cubic perovskite CsCdF3 in Pm-3m, -1% biaxial strain in the (001) plane / DFT (r2SCAN) / average electron effective mass: 0.42 mₑ
Bi4S3Te3, 2D sheet, +1.6% biaxial strain in its plane / GLLB-SC / average electron effective mass: 0.16 mₑ
CdZnW2O8 in P2 / DFT (PBEsol) (remark: doubtful) / average electron effective mass: 1.90 mₑ
Sn4S7Se in P3m1 / DFT (PBEsol) / average electron effective mass: 0.36 mₑ